Computed values

Compound  Space group  System  Method  Result
yttrium scandium indium nitride YScIn2N4  P4/mmm, no. 123  biaxially strained by +1.2% in the (001) plane  DFT-HSE06  computed bandgap energy 0.79 eV
zirconium titanium tin sulfide ZrTi2SnS8  P2/m, no. 10  biaxially strained by -0.75% in the (001) plane  r²SCAN+D3(BJ)  minimum optical phonon frequency ω_min at the Γ point (imaginary modes negative) -58.12 cm^-1
tantalum tungsten molybdenum sulfide TaWMo2S8  P3m1, no. 156  biaxially strained by +1% in the (0001) plane  HSE06+D3(BJ)  volume 17.3 Å³ per atom
MgScZnPt intermetallic  P4mm, no. 99  -  DFT (LDA)  volume 16.5 Å³ per atom